{"formula": "Al3Mo4Ti", "sg": "I4/mmm, tetragonal", "case": "cell parameters taken from TiCu4Al3", "xc": "AM05", "density of states within about 0.2 eV of the Fermi level [states/eV per atom]": 1.046}
{"formula": "As3Ba4BiO10", "sg": "P1, triclinic", "xc": "HISS", "theoretical band gap [eV]": 3.89}
{"formula": "AlIrY", "sg": "P-62m, hexagonal", "xc": "PET-OMAD-S (machine-learned potential)", "elastic constant C44 [GPa]": 52.54, "Poisson's ratio (Hill average)": 0.375, "longitudinal speed of sound in a polycrystal [km/s]": 4.278, "transverse speed of sound in a polycrystal [km/s]": 1.911, "elastic Debye temperature [K]": 242.2}
{"formula": "AgF6GaRb", "sg": "C2, monoclinic", "xc": "SCAN+rVV10", "remark": "doubtful: the average over energy may be far from the value at the Fermi level itself, and can even change the other way", "density of states within about 0.2 eV of the Fermi level [states/eV per atom]": 0.612}
{"formula": "BiNa2SeTe3Y", "sg": "Pm, monoclinic", "xc": "r2SCAN meta-GGA", "shortest distance from Bi to its first shell of neighbours [Å]": 3.030, "longest distance from Bi to its first shell of neighbours [Å]": 3.139}
{"formula": "MoRu", "sg": "Pmma, orthorhombic", "xc": "MACE-MPA-0 (machine-learned potential)", "formation energy [eV/atom]": 0.03}
{"formula": "CuAgZnSiS4", "sg": "I-4", "xc": "r²SCAN0", "theoretical band gap [eV]": 3.42}
{"formula": "Ge5Si3Ta2", "sg": "R3m, rhombohedral", "xc": "DFT (PBEsol)", "formation energy [eV/atom]": 0.51}
{"formula": "CoSbSn", "sg": "F-43m, cubic", "xc": "PBEsol+DMFT", "largest lasting moment of a d shell in the paramagnet [μB]": 0.134, "largest instantaneous moment of a d shell [μB]": 1.338, "mass enhancement of the quasiparticles": 1.274}
{"formula": "AgIrPt2", "sg": "Pmmm, orthorhombic", "xc": "DFT (PBEsol)", "lowest optical phonon at the zone centre (negative if imaginary) [cm⁻¹]": 96.48, "electron-phonon coupling constant λ": 0.398, "electrons' mean free path at 300 K [nm]": 4.937}
{"formula": "CoPt4Ni", "sg": "P4/mmm", "case": "+1.5% uniaxial strain along [100]", "xc": "DFT (PBEsol)", "density of states within about 0.2 eV of the Fermi level [states/eV per atom]": 1.226, "spin polarisation near the Fermi level [%]": -44.52, "largest spin moment on one atom [μB]": 2.005, "energy relative to the unstrained cell [meV/atom]": 3.176, "uniaxial stress, positive in tension [GPa]": 4.635}
{"formula": "GeSi5Sn2", "sg": "P-42m, tetragonal", "case": "+1.5% [110] uniaxial strain", "xc": "PET-MAD-S 1.6 (machine-learned potential)", "energy relative to the unstrained cell [meV/atom]": 1.606, "uniaxial stress, positive in tension [GPa]": 1.478}
{"formula": "Au2B", "sg": "P63/mmc, hexagonal", "xc": "r2SCAN meta-GGA", "resistivity from phonons at 300 K (in the basal plane) [μΩ cm]": 18.45, "resistivity from phonons at 300 K (along c) [μΩ cm]": 12.45, "electron-phonon coupling constant λ": 0.610, "electrons' mean free path at 300 K [nm]": 6.637}
{"formula": "C15 Be2Cu", "xc": "HSE06 hybrid DFT", "formation energy [eV/atom]": -0.12}
{"formula": "YbCu2Si2", "sg": "I4/mmm", "xc": "DFT (PBEsol)", "formation energy [eV/atom]": -0.53}
{"formula": "Y2H2SeS3", "sg": "Pm", "case": "-0.75% uniaxial strain along [010]", "xc": "HSE06+D3(BJ)", "volume [Å³/atom]": 20.8}
{"formula": "Ni4SnY", "sg": "Cmmm, orthorhombic", "xc": "PET-OMat-S (machine-learned potential)", "shear modulus (Hill average) [GPa]": 61.46, "Young's modulus (Hill average) [GPa]": 159.6, "Poisson's ratio (Hill average)": 0.299, "longitudinal speed of sound in a polycrystal [km/s]": 5.162, "transverse speed of sound in a polycrystal [km/s]": 2.765, "elastic Debye temperature [K]": 370.9}
{"formula": "AlBa3O", "sg": "Pm-3m, cubic", "xc": "rMS-RPBEl", "formation energy [eV/atom]": -1.02}
{"formula": "Br4Cl2LuRb3", "sg": "P-1, triclinic", "xc": "r2SCAN meta-GGA", "density [g/cm³]": 3.619, "mean distance to the nearest neighbour [Å]": 2.854, "lattice constant a [Å]": 7.454, "lattice constant b [Å]": 7.933, "lattice constant c [Å]": 8.189, "mean distance from Cl to its nearest neighbour [Å]": 2.564}
{"formula": "SrC2-II", "sg": "C2/c", "xc": "DD-RSH-CAM", "theoretical smallest direct gap [eV]": 5.186}
{"formula": "WTiSi3C5", "sg": "P3m1", "case": "-1.6% uniaxial strain along [11-20]", "xc": "r2SCAN meta-GGA", "theoretical band gap [eV]": 0.00}
{"formula": "AuPt5", "sg": "P4/mmm, tetragonal", "case": "+1.2% (001) biaxial strain", "xc": "BEEF-vdW", "lowest optical phonon at the zone centre (negative if imaginary) [cm⁻¹]": 43.68}
{"formula": "InN4Sc2Y", "sg": "Pmmm, orthorhombic", "case": "+0.75% (010) biaxial strain", "xc": "HSE06 hybrid DFT", "theoretical smallest direct gap [eV]": 1.784}
{"formula": "InIrNb", "sg": "P-62m, hexagonal", "xc": "DFT (PBEsol)", "elastic constant C33 [GPa]": 323.5, "elastic constant C44 [GPa]": 87.37, "Poisson's ratio (Hill average)": 0.309, "longitudinal speed of sound in a polycrystal [km/s]": 5.028, "transverse speed of sound in a polycrystal [km/s]": 2.645, "elastic Debye temperature [K]": 343.3}